{"compound": "AlN(10-10), with one NH2 on each top Al and one H on each top N", "system": "In atom (bonded to 3 C, and to N of the surface) of intact adsorbed InMe3, coverage 1.08 per nm²", "method": "HSE06 ΔSCF on r²SCAN+rVV10 geometries", "remark": "not checked against measurements", "In 3d5/2 CLS w.r.t. In bound to 3 C in gaseous Me3In [eV]": -2.64}